DFT results

Crystal  System  Theory  Remark  C_Q(¹⁷O) [MHz]
amorphous form of InGaZnO4  O atom (bonded to 3 In and 1 Zn; 3.52 Å from the defect) at interstitial H (charge -1; as H on metal; nearest metals In at 1.8 Å, In at 2.0 Å, Ga at 3.0 Å, Ga at 3.0 Å and In at 3.1 Å)  LAK on r2SCAN geometries  such values missed their lab check; a learned potential made the glass; usually not the lowest form at this charge; includes a lasting rearrangement of the glass  1.57
amorphous indium gallium zinc oxide with an atomic ratio of In:Ga:Zn = 1:3:2  O atom (bonded to 2 Ga and 1 Zn at 1.84 to 1.90 Å), pristine structure from quench run 1  HSE06 on r2SCAN geometries  such values missed their lab check; a learned potential made the glass  5.42